At the r2SCAN meta-GGA level, Mg3PCl3 in #221 shows a cell volume per atom of 20.1 Å3/atom.